Q: What does r2SCAN+rVV10 give for the (20-1) surface of SbTe2Se6 (space group C2/m) (ending in 3 Se over SbTe2)?
A: The E_surf is 0.17 J/m^2.

Q: What does r2SCAN give for the (0 0 1) surface of tulameenite (CuPt2Fe) (terminated by a half-occupied layer of FeCu over 2 Pt)?
A: The E_surf is 2.24 J/m^2.

Task: estimate the r2SCAN+U result for the (0 0 1) surface of monoclinic SrFePO4F2 (space group P2_1/c, no. 14) (terminated by O over O (out of SrPO), F, SrP (out of SrPO) and O2F).
Answer: E_surf 0.77 J/m^2

Q: What does r2SCAN+rVV10 give for the (1 0 0) surface of monoclinic Ga2Ba3Sb4 (space group C2/m, no. 12) (terminated by Sb over Ga)?
A: The E_surf is 0.63 J/m^2.

Task: estimate the r2SCAN result for the (1 0 0) surface of monoclinic Ir2La5 (space group C2/c, no. 15) (terminated by La over Ir).
Answer: E_surf 0.75 J/m^2

Task: estimate the r2SCAN+rVV10 result for the (001) surface of LaScSb (space group I4/mmm) (ending in La over Sb).
Answer: E_surf 0.81 J/m^2

Task: estimate the r2SCAN result for the (1 0 0) surface of rock salt ScN (terminated by ScN over ScN).
Answer: E_surf 1.36 J/m^2

Task: estimate the r2SCAN result for the (0 1 0) surface of orthorhombic Al2GeO5 (space group Cmcm, no. 63) (terminated by 2 O over 2 Al).
Answer: E_surf 1.48 J/m^2

Q: What does r2SCAN give for the (0 1 0) surface of orthorhombic AgAsF7 (space group Pnma, no. 62) (terminated by 2 F over AgAsF3)?
A: The E_surf is 0.11 J/m^2.

Q: What does r2SCAN+rVV10 give for the (1 3 1) surface of monoclinic La5CaTe6 (space group C2/m, no. 12) (terminated by La5CaTe6 over La5CaTe6)?
A: The E_surf is 0.57 J/m^2.

Q: What does r2SCAN give for the (1 1 0) surface of tetragonal GaFeMn (space group I4mm, no. 107) (terminated by GaFeMn over GaFeMn)?
A: The E_surf is 1.46 J/m^2.

Task: estimate the r2SCAN+U result for the (0 0 1) surface of monoclinic FeSrF5 (space group P2_1/c, no. 14) (terminated by F over F and F).
Answer: E_surf 0.48 J/m^2

Q: What does r2SCAN give for the (10-10) surface of Ba3Rh(CN)3 (space group P63/m) (ending in N over Ba)?
A: The E_surf is 0.48 J/m^2.

Task: estimate the r2SCAN result for the (10-10) surface of hexagonal Ni3Sc2Si (space group P6_3/mmc, no. 194) (terminated by Sc2Ni over 2 Ni).
Answer: E_surf 1.99 J/m^2

Task: estimate the r2SCAN+rVV10 result for the (1 1 -1) surface of monoclinic AgBS2 (space group C2/c, no. 15) (terminated by S over B).
Answer: E_surf 0.39 J/m^2

Q: What does r2SCAN give for the (1 0 0) surface of beta-GaAgO2 (terminated by O over Ga, AgO and AgGaO)?
A: The E_surf is 0.99 J/m^2.